Formula; Theory; Remark; Reaction energy (electronic) [eV]; ΔG at 200 °C with each gas at 1 bar [eV]; ΔG at 300 °C with each gas at 1 bar [eV]; ΔG at 400 °C with each gas at 1 bar [eV]
overall reaction W(C6H6)2(g) + 9 CH3OH(g) → W(s) + 9 CO(g) + 12 CH4(g); r²SCAN+rVV10//rev-vdW-DF2; this method missed its lab check, putting depositions too far uphill; -0.99; -9.63; -11.18; -12.71